DFT results

Task: estimate the transition-state theory on r2SCAN+rVV10 result for H2 adsorbed on methylated amorphous SiO2 (a model of SiOCH), with 2.8 Si-CH3 and 1.4 OH per nm², carrying the product of O-H* + Ru(EtCp)(NC4H4) → O-Ru(EtCp)* + pyrrole (1.45 nm² cell) (remark: not checked against measurements; one patch of a glass that a learned potential made; the reference surface relaxed to a lower form; the slab may have a lower form).
Answer: Arrhenius Ea for molecular desorption at 250 °C 0.50 eV, log10 of the frequency factor for molecular desorption in s⁻¹ at 250 °C 15.3, log10 of the first-order rate constant for molecular desorption in s⁻¹ at 150 °C 9.4, log10 of the first-order rate constant for molecular desorption in s⁻¹ at 250 °C 10.5, log10 of the first-order rate constant for molecular desorption in s⁻¹ at 350 °C 11.3 and log10 of the first-order rate constant for molecular desorption in s⁻¹ at 450 °C 11.8

Q: What does transition-state theory on ωB97M-V//r2SCAN+rVV10 give for (cyclopentadienyl)tris(dimethylamido)hafnium adsorbed on hydroxyl-covered (-111) face of monoclinic-phase HfO2 with 2.3 singly coordinated and 2.3 bridging OH species per nm² (1.31 nm² cell) (remark: not checked against measurements)?
A: The Arrhenius Ea for molecular desorption at 250 °C is 1.47 eV, the log10 of the first-order rate constant for molecular desorption in s⁻¹ at 150 °C is 4.5, the log10 of the first-order rate constant for molecular desorption in s⁻¹ at 250 °C is 7.9, the log10 of the first-order rate constant for molecular desorption in s⁻¹ at 350 °C is 10.1 and the log10 of the first-order rate constant for molecular desorption in s⁻¹ at 450 °C is 11.8.